Crystal & Symmetry & Case & Theory & Remark & Result \\
\hline
AlInZn$_4$MgO$_8$ & R3m, no. 160 & - & r2SCAN meta-GGA & or more & hole mass in the heaviest direction 50 mₑ \\
Bi$_3$LaSr$_3$ & P2$_1$3, no. 198 & temperature: 600, carriers: electrons, doping: 19 & phonons at Γ and the response to a field (r2SCAN+rVV10) & - & static permittivity, as AMSET was given it 23.6; polar phonon's effective energy 15 meV \\